When Mo2WN3 (C2/m, #12) (ordered, space group C2/m, 50% unlike pairs) is calculated with optB88-vdW (remark: doubtful: it includes the strain energy of another functional's geometry), the relative energy vs. the C2/m ordering with 33% heteroatomic pairs is -0.367 meV atom⁻¹.